Simulation summary

Task: estimate the transition-state theory on r²SCAN+rVV10 result for the reaction OH* + toluidine → C7H8N* + H2O (toluidine = p-toluidine) on amorphous HfO2 with 6.7 OH per nm² (1.19 nm² cell, gas at 10 Pa) (remark: this method missed its lab check on sticking probabilities; one patch of a glass that a learned potential made).
Answer: log10 of the site-normalised net rate (s⁻¹) at 150 °C, parallel reactions not considered -5.9, log10 of the site-normalised net rate (s⁻¹) at 250 °C, parallel reactions not considered -2.3, log10 of the site-normalised net rate (s⁻¹) at 350 °C, parallel reactions not considered -1.5 and log10 of the site-normalised net rate (s⁻¹) at 450 °C, parallel reactions not considered -1.0